Simulation summary

vitreous Ta₃N₅, reaction Ta-N + HCl → Ta-Cl + H-N of one molecule with one Ta-N bond, at a typical 2.06 Å Ta–N bond (attacked Ta with CN = 5 to N, leaving N bound to 4 Ta, angles 100°, 112° and 134° to the bond), final state by r2SCAN+rVV10 (remark: a learned potential made the glass; other bonds change too; the molecule splits at another bond first; the attacked bond doesn't fully break) → atoms-in-molecules (AIM) charge on the Ta undergoing attack 2.58 e, q_Bader(leaving N) -1.52 e, atoms-in-molecules (AIM) net charge of the molecule's chlorine -0.70 e, AIM charge on the hydrogen atom being transferred 0.39 e